Calculated properties

| formula | symmetry | method | result |
|---|---|---|---|
| As2 Mg1 P2 | P2₁/c | AM05 | Hill shear modulus 30.61 GPa; E_Hill 76.59 GPa; maximum zone-centre vibrational frequency of the computational cell 417.1 cm^-1; Poisson's ratio (Voigt–Reuss–Hill average) 0.251; isotropic aggregate V_P 5.012 km/s; aggregate shear-wave velocity V_S 2.890 km/s |
| P2 Pt1 Y1 | I-4m2 | SevenNet-0 (machine-learned potential) | Hill shear modulus 23.51 GPa; E_Hill 66.18 GPa; stiffness matrix element C11 158.8 GPa; stiffness matrix element C12 79.60 GPa; stiffness matrix element C13 109.3 GPa; stiffness matrix element C33 176.9 GPa |
| Mo2 Ta1 W2 | I4/mmm | EAM (force field) | Hill shear modulus 121.2 GPa; E_Hill 316.1 GPa; stiffness matrix element C11 423.5 GPa; stiffness matrix element C12 189.7 GPa; stiffness matrix element C13 190.9 GPa; stiffness matrix element C33 428.8 GPa |
| Rh2PdSn | I4/mmm | PET-MAD-S 1.6 (machine-learned potential) | Hill shear modulus 56.54 GPa; E_Hill 153.0 GPa; stiffness matrix element C11 230.8 GPa; stiffness matrix element C12 122.3 GPa; stiffness matrix element C13 163.6 GPa; stiffness matrix element C33 208.1 GPa |
| Zn4SeS2Te | Cm | Stillinger-Weber (force field) | Hill shear modulus 35.61 GPa; E_Hill 93.83 GPa; maximum zone-centre vibrational frequency of the computational cell 430.9 cm^-1; mixing enthalpy with respect to Cm Zn₄S₃Te and Cm Zn₄Se₃Te 7.751 meV atom⁻¹; Poisson's ratio (Voigt–Reuss–Hill average) 0.318; isotropic aggregate V_P 5.255 km/s |
| Ge1 Li2 Mg1 Te4 | I-4 | LDA | Hill shear modulus 8.95 GPa; E_Hill 24.39 GPa; stiffness matrix element C11 36.96 GPa; stiffness matrix element C12 23.69 GPa; stiffness matrix element C13 26.58 GPa |
| Al5 Ni1 Pd4 | P4/mmm | PET-OMat-S (machine-learned potential) | Hill shear modulus 53.32 GPa; E_Hill 143.1 GPa; stiffness matrix element C11 189.4 GPa; stiffness matrix element C12 126.8 GPa; stiffness matrix element C13 134.6 GPa; stiffness matrix element C33 183.7 GPa |
| Al2 Ga2 N1 Sb3 | Cm | PET-OMat-S (machine-learned potential) | Hill shear modulus 25.08 GPa; E_Hill 65.68 GPa; Poisson's ratio (Voigt–Reuss–Hill average) 0.309; isotropic aggregate V_P 4.286 km/s; aggregate shear-wave velocity V_S 2.252 km/s; Debye temperature derived from elastic moduli 259.8 K |
| As4 Ba1 Pb4 Sr1 | P2/m | optB88-vdW | Hill shear modulus 17.90 GPa; E_Hill 44.58 GPa; Poisson's ratio (Voigt–Reuss–Hill average) 0.245; isotropic aggregate V_P 2.801 km/s; aggregate shear-wave velocity V_S 1.627 km/s; Debye temperature derived from elastic moduli 167.2 K |
| Cu1 Hf1 Mo1 Zr1 | F-43m | PET-OMat-S (machine-learned potential) | Hill shear modulus 56.40 GPa; E_Hill 148.9 GPa; stiffness matrix element C11 198.2 GPa; stiffness matrix element C12 107.6 GPa; stiffness matrix element C44 65.32 GPa; Poisson's ratio (Voigt–Reuss–Hill average) 0.320 |
| C3 Nb2 Ta1 W3 | P3m1 | PET-OMat-S (machine-learned potential) | Hill shear modulus 121.5 GPa; E_Hill 314.9 GPa; stiffness matrix element C11 438.9 GPa; stiffness matrix element C12 137.7 GPa; stiffness matrix element C13 178.8 GPa; stiffness matrix element C33 453.6 GPa |
| Al2 Ba1 Si1 Sn1 | P3m1 | PET-OMAD-S (machine-learned potential) | Hill shear modulus 13.55 GPa; E_Hill 37.05 GPa; stiffness matrix element C11 72.68 GPa; stiffness matrix element C12 30.57 GPa; stiffness matrix element C13 34.52 GPa; stiffness matrix element C33 74.30 GPa |
| Al3 Ba2 Ga1 O8 | P1 | PBEsol | Hill shear modulus 38.54 GPa; E_Hill 99.76 GPa; maximum zone-centre vibrational frequency of the computational cell 885.0 cm^-1; Poisson's ratio (Voigt–Reuss–Hill average) 0.294; isotropic aggregate V_P 5.498 km/s; aggregate shear-wave velocity V_S 2.969 km/s |
| Lu1 Mg1 O1 P1 | R-3m | MACE-MPA-0 (machine-learned potential) | Hill shear modulus 55.89 GPa; E_Hill 141.0 GPa; stiffness matrix element C11 165.1 GPa; stiffness matrix element C12 76.74 GPa; stiffness matrix element C13 59.35 GPa; stiffness matrix element C33 165.6 GPa |
| La2PdNiSb2 | P-6m2 | PET-OMat-S (machine-learned potential) | Hill shear modulus 29.06 GPa; E_Hill 77.48 GPa; stiffness matrix element C11 136.8 GPa; stiffness matrix element C12 85.38 GPa; stiffness matrix element C13 54.27 GPa; stiffness matrix element C33 81.05 GPa |
| Cr2 Mo1 Si1 | Ama2 | MACE-MPA-0 (machine-learned potential) | Hill shear modulus 118.7 GPa; E_Hill 305.8 GPa; maximum zone-centre vibrational frequency of the computational cell 309.7 cm^-1; mixing enthalpy with respect to Pm-3n Mo₃Si and Pm-3n Cr₃Si 74.55 meV atom⁻¹; Poisson's ratio (Voigt–Reuss–Hill average) 0.288; isotropic aggregate V_P 7.288 km/s |